First-principles data

- MnP-type IrSi [Pnma]: rev-vdW-DF2 (remark: has imaginary modes) maximum phonon frequency without non-analytical term correction (NAC) 432 cm^-1, zero-point energy 0.042 eV atom⁻¹, lattice vibrational entropy at T = 298 K per mol of formula units 60.2 J/(mol K)
- Σ85 (11 7 0)[001] symmetric tilt grain boundary in bcc W: r²SCAN (remark: not checked against measurements) interfacial work of separation 5.09 J/m^2
- am-Al2O3 with a surface OH concentration of 7.2 per nm², S atom (in F2S; bonded to 2 F, and to O of the surface) of reacted SF4 (split into F2OS (with O from the slab, with no bond to the surface), HF (with H from the slab, with no bond to the surface) and F (on Al)), coverage 0.90 × 10¹⁴ cm⁻²: HSE06 ΔSCF on r²SCAN+rVV10 geometries (remark: its lab check passed, but had no case like this; one small patch, and a learned potential made the glass; the surface is metastable, as it has a lower form; other products may be lower; less sure, as electrons probably drifted into a level that the hole pulls down) binding energy E_b of the sulfur 2p3/2 level with respect to the vacuum level of the surface without adsorbates (calibrated to one measured line) 174.49 eV
- Al [Fm-3m], under a constant hydrostatic pressure of 8 GPa, in tension along [100], other stresses relaxed, stress and strain counted from the hydrostatic state: r²SCAN [010] lateral strain at a longitudinal tensile strain of 1% -0.3 %, [010] lateral strain at a longitudinal tensile strain of 2.5% -0.7 %, [010] lateral strain at a longitudinal tensile strain of 5% -1.4 %, [010] lateral strain at a longitudinal tensile strain of 7.5% -1.9 %, [010] lateral strain at a longitudinal tensile strain of 10% -2.4 %, [010] lateral strain at a longitudinal tensile strain of 12.5% -2.8 %
- gaseous n-C3F7⁺, singlet, cation of: heptafluoropropyl radical: ωB97X-D3(BJ) least positive Hirshfeld partial charge among the fluorine atoms -0.03 e, maximum Hirshfeld atomic charge q_max(F) 0.14 e, least positive Hirshfeld partial charge among the carbon atoms 0.15 e, maximum Hirshfeld atomic charge q_max(C) 0.41 e
- La-substituted wurtzite AlN (33.3% cation-site substitution), (0001) film, ε_xx = ε_yy = -1%, single SQS cell (Al32La16N48): PBEsol (remark: the same calculation in r2SCAN+rVV10 missed its lab check) k_t^2 3.1 %
- gaseous IrCl(CO)3⁺, doublet, cation of: tricarbonylchloroiridium: ωB97X-D3(BJ) Hirshfeld spin population per carbonyl ligand (minimum value) 0.00, highest Hirshfeld spin population among the CO ligands 0.04
- reaction Mo(N(CH3)2)* → Mo(CH3NCH2)* + H* on Mo/N-terminated β-Mo2N(001): r²SCAN+rVV10//rev-vdW-DF2 (remark: this method puts whole depositions too far uphill) ΔE_rxn (species adsorbed separately) -0.18 eV
- Cl_O in a-In2O3, site: O, original coordination: 4 In (2.12, 2.15, 2.17, 2.47 Å): r²SCAN (remark: a learned potential made the glass; not checked against measurements; one site in one model) reaction energy for filling the oxygen vacancy with ½Cl2 (charge state 0 → +1, Fermi level at the CBM, negative if favorable) -2.50 eV, reaction energy for filling the oxygen vacancy with ½Cl2 (charge state +2 → +1, Fermi level at the CBM, negative if favorable) -1.41 eV
- SrRh2As2 [I4/mmm], r2SCAN structure: HSE06 areal ballistic conductance for transport normal to the (001) plane 0.469 ×10¹⁵ S/m², areal ballistic conductance for transport normal to the (100) plane 0.419 ×10¹⁵ S/m², areal ballistic conductance for transport normal to the (110) plane 0.425 ×10¹⁵ S/m², areal ballistic conductance for transport normal to the (101) plane 0.436 ×10¹⁵ S/m², areal ballistic conductance for transport normal to the (111) plane 0.436 ×10¹⁵ S/m²
- amorphous phase of In-Ga-Zn-O with 1:1:2 cation stoichiometry, O atom (bonded to 1 In, 1 Ga and 1 Zn at 1.82 to 2.29 Å), pristine structure from quench run 4: HSE06 on r²SCAN geometries (remark: such values missed their lab check; a learned potential made the glass) nuclear quadrupole coupling constant C_Q of ¹⁷O 5.64 MHz
- InGaZnO4 (amorphous, low density, 5.24 g/cm³), Zn atom (bonded to 4 O; to 5 O without the defect; 2.61 Å from the defect) at an O vacancy holding one H (charge -1; as H on metal; the missing O was bonded to 2 In and 2 Zn; nearest metals In at 1.5 Å, In at 2.1 Å, Zn at 2.5 Å, Zn at 2.6 Å and Ga at 3.9 Å): r²SCAN (remark: such values missed their lab check; a learned potential made the glass; metals trap two of the electrons, and in HSE06 such forms are almost never as stable as charge +1) C_Q(⁶⁷Zn) 19.1 MHz, asymmetry parameter of the nuclear quadrupole interaction 0.87
- gas-phase dissociation InMe2(iBu)⁺ → InMe(iBu)⁺ + CH3: ωB97M-V//ωB97X-D3(BJ) (remark: not checked against measurements) 0 K dissociation energy 0.72 eV
- gas-phase reaction PH2(NEt2) → PH2 + NEt2: r²SCAN-D4//PBE0-D3(BJ) (remark: not checked against measurements) bond dissociation energy at 298 K (as an enthalpy) 239.8 kJ/mol
- rhodium complex Rh(cyclo-CCHCHCHCH)(CO)2 adsorbed on the (111) face of Rh: RPBE//rev-vdW-DF2 (remark: the same calculation in rev-vdW-DF2 missed its lab check; a ligand is bound by another atom than usual) formation energy (reference phases: Rh(s), CH4(g), H2O(g), H2(g)) 9.43 eV
- bare (100) face of TiN, reaction Mo(NtBu)2(NMe2)2 → Mo(NtBu)2(NMe2)* + NMe2* (Mo(NtBu)2(NMe2)2 = bis(tert-butylimido)bis(dimethylamido)molybdenum) at a full inhibitor layer of acetylacetone (enol) (bound by Hacac → C5H7O2* + ½ H2; 3.4 per nm²), less one molecule per cell,, supercell area 1.78 nm², p_gas = 10 Pa: transition-state theory on rev-vdW-DF2//r²SCAN+rVV10 (remark: not checked against measurements; a product has no bond to the surface, and might desorb; an unconfirmed saddle; with estimated vibrations) log10 of the rate constant of the reverse reaction in s⁻¹ at 250 °C -4.4
- single rhodium atom on the (0001) face of titanium, not reacted with the substrate: r²SCAN+rVV10 (remark: this method missed its lab check; the slab's magnetism may be an artefact) binding energy relative to the free atom (positive = bound) 6.31 eV
- gaseous HNCO⁺, doublet, cation of: isocyanic acid: ωB97X-D3(BJ) stockholder (Hirshfeld) charge on O 0.11 e, stockholder (Hirshfeld) charge on C 0.49 e, Hirshfeld charge of the NH group 0.40 e, integrated spin density on the O atom (Hirshfeld partitioning) 0.26, integrated spin density on the C atom (Hirshfeld partitioning) 0.02, Hirshfeld spin population on the NH group 0.72
- carbon-doped oxide (SiCOH) with two CH3 for every three Si (amorphous Si27C18O45H54 model), reaction Si-O + H2 → Si-H + H-O of one molecule with one Si-O bond, site selected as typical, Si–O distance 1.64 Å, first shell of 3 O and 1 C for the attacked Si and 2 Si for the leaving O, Si–O–Si = 134°: PBE0-D3(BJ) on r²SCAN+rVV10 geometries (remark: the same calculation in r2SCAN+rVV10 missed its lab check on reaction energies; the glass is a bond-switching model) energy of the product minus that of the free molecule plus the empty glass 1.07 eV
- amorphous SiO2 with 4.1 OH per nm², reaction [C2H3O2]* + Mo(NMe2)4 → NMe2* + [C2H3O2]Mo(NMe2)3 (Mo(NMe2)4 = tetrakis(dimethylamido)molybdenum) at a full inhibitor layer of acetic acid (bound by AcOH + OH* → C2H3O2* + H2O; 3.4 per nm²), less one molecule per cell,, 1.45 nm² cell, gas at 10 Pa: transition-state theory on optB88-vdW//r²SCAN+rVV10 (remark: not checked against measurements; from a constrained structure, not a true saddle; one patch of a glass that a learned potential made; the slab has a lower form; with estimated vibrations) log10 of the forward rate constant from the adsorbed state (s⁻¹) at 250 °C 5.5
- a free-standing (112) film of 6 cation layers cut from anatase (I41/amd) TiO2, bare: r²SCAN on r²SCAN+rVV10 geometries (remark: not checked against measurements) surface formation energy (mean of both faces) 0.99 J/m^2, absolute vacuum-level difference between the two surfaces 0.01 eV
- the reaction HCl* → Cl* + H* on Al-terminated Al3Ta(110): r²SCAN+rVV10//rev-vdW-DF2 (remark: not checked against measurements) ΔE_rxn (species adsorbed separately) -1.33 eV
- excess Pb atom in non-crystalline InGaZnO4, E_F − E_VBM = E_g/2: DD-PBE0 on r²SCAN geometries (remark: not checked against measurements; a learned potential made the glass) q of the most stable charge state 2 e
- C11b-MoSi2 (103)[010] STGB with interstitial N, solute concentration at the boundary of 1 atom/0.99 nm²: r²SCAN (remark: not checked against measurements) change in Griffith work of interfacial separation per solute atom (Rice-Wang, negative if embrittling), solute at the energetically preferred site on either fracture surface -2.75 eV, ΔW_sep (solute at its lowest-energy fracture-surface site) -0.44 J/m^2, free surface segregation energy E_seg (bulk MoSi2 interstitial reference, solute in its lowest-energy site on either fracture surface, exothermic negative) -4.13 eV